## the reaction Al(Me-amd)Cl2* → Al(Me-amd)Cl* + Cl* on Al-terminated RuAl(100), Me-amd: N,N'-dimethylacetamidinate
rev-vdW-DF2 results
stretched Al-Cl bond length in the TS geometry (bond breaking): 3.73 Å
modulus of the imaginary harmonic frequency of the transition structure on a rigid slab: 10 1/cm
net atomic Bader charges summed over the adsorbate in the transition state: -0.57 e
ZPE difference between transition state and initial state: -0.03 eV

## cleavage of chlorine from surface-bound Al(CH3)ClF, with Al(CH3)F and Cl both staying adsorbed, on Al3Ta(110) terminated by aluminum
rev-vdW-DF2 results
stretched Al-Cl bond length in the TS geometry (bond breaking): 3.26 Å
modulus of the imaginary harmonic frequency of the transition structure on a rigid slab: 39 1/cm
net atomic Bader charges summed over the adsorbate in the transition state: -1.10 e
ZPE difference between transition state and initial state: 0.00 eV

## the reaction Al(CH3)ClF* → Al(CH3)F* + Cl* on Al-terminated γ-TiAl(110)
rev-vdW-DF2 results
stretched Al-Cl bond length in the TS geometry (bond breaking): 3.13 Å
modulus of the imaginary harmonic frequency of the transition structure on a rigid slab: 66 1/cm
net atomic Bader charges summed over the adsorbate in the transition state: -1.30 e
ZPE difference between transition state and initial state: -0.01 eV

## formation of Al(N(CH3)2)2* and Cl* from Al(N(CH3)2)2Cl* on the Al3Ti(110) slab terminated by Al atoms
rev-vdW-DF2 results
stretched Al-Cl bond length in the TS geometry (bond breaking): 3.10 Å
modulus of the imaginary harmonic frequency of the transition structure on a rigid slab: 74 1/cm
net atomic Bader charges summed over the adsorbate in the transition state: -1.49 e
ZPE difference between transition state and initial state: -0.03 eV

## the reaction AlClF* → AlF* + Cl* on Al/Rh-terminated RhAl(110)
rev-vdW-DF2 results
stretched Al-Cl bond length in the TS geometry (bond breaking): 2.68 Å
modulus of the imaginary harmonic frequency of the transition structure on a rigid slab: 90 1/cm
net atomic Bader charges summed over the adsorbate in the transition state: 0.30 e
ZPE difference between transition state and initial state: -0.02 eV

## transfer of one chlorine atom from Al(CH3)2Cl* to the surface, leaving Al(CH3)2*, on Al/Ni-terminated NiAl(110) at an initial coverage of 12.8 Al* per nm², 0.94 nm² cell
rev-vdW-DF2 results
remark: further bonds break past the saddle
stretched Al-Cl bond length in the TS geometry (bond breaking): 3.33 Å
modulus of the imaginary harmonic frequency of the transition structure on a rigid slab: 87 1/cm
net atomic Bader charges summed over the adsorbate in the transition state: -1.21 e
ZPE difference between transition state and initial state: -0.02 eV

## surface reaction AlCl* ⟶ Al* + Cl* on the Al/Co-terminated CoAl(110) slab
rev-vdW-DF2 results
stretched Al-Cl bond length in the TS geometry (bond breaking): 2.60 Å
modulus of the imaginary harmonic frequency of the transition structure on a rigid slab: 116 1/cm
net atomic Bader charges summed over the adsorbate in the transition state: 0.29 e
ZPE difference between transition state and initial state: -0.02 eV

## the reaction AlCl2* → AlCl* + Cl* on Al/Sc-terminated Al3Sc(111)
rev-vdW-DF2 results
stretched Al-Cl bond length in the TS geometry (bond breaking): 3.10 Å
modulus of the imaginary harmonic frequency of the transition structure on a rigid slab: 67 1/cm
net atomic Bader charges summed over the adsorbate in the transition state: -0.77 e
ZPE difference between transition state and initial state: -0.01 eV

## reaction Al(acac)Cl* → Al(acac)* + Cl* on Al-terminated θ-CuAl2(001), acac: acetylacetonate
rev-vdW-DF2 results
stretched Al-Cl bond length in the TS geometry (bond breaking): 2.98 Å
modulus of the imaginary harmonic frequency of the transition structure on a rigid slab: 61 1/cm
net atomic Bader charges summed over the adsorbate in the transition state: -2.27 e
ZPE difference between transition state and initial state: -0.04 eV

## elementary step AlCl2* + * → AlCl* + Cl* on Co(0001)
rev-vdW-DF2 results
stretched Al-Cl bond length in the TS geometry (bond breaking): 2.35 Å
modulus of the imaginary harmonic frequency of the transition structure on a rigid slab: 23 1/cm
net atomic Bader charges summed over the adsorbate in the transition state: 0.36 e
ZPE difference between transition state and initial state: -0.01 eV

## elementary step AlH3Cl* + * → AlH3* + Cl* on Ru(0001)
rev-vdW-DF2 results
remark: DFT didn't follow the whole path
stretched Al-Cl bond length in the TS geometry (bond breaking): 2.46 Å
modulus of the imaginary harmonic frequency of the transition structure on a rigid slab: 81 1/cm
net atomic Bader charges summed over the adsorbate in the transition state: 0.06 e
ZPE difference between transition state and initial state: -0.03 eV